First-principles data

DFT (r2SCAN) gives amorphous Ni65Hf16N10Co9 (remark: a learned potential made the glass; the density missed its lab check) a mean coordination by solid-angle shells of 11.283 and a mean bond length by solid-angle shells of 2.535 Å.
DFT (r2SCAN) gives amorphous zirconium-aluminum-boron (61 at.% Zr, 20 at.% Al and 19 at.% B) (remark: a learned potential made the glass; the density missed its lab check) a mean coordination by solid-angle shells of 11.620 and a mean bond length by solid-angle shells of 2.952 Å.